Calculated properties

monoclinic SnHgCu2Se3S (Cm), elements: Cu and Sn by r2SCAN -> lowest Cu–Sn antisite pair formation energy 1.41 eV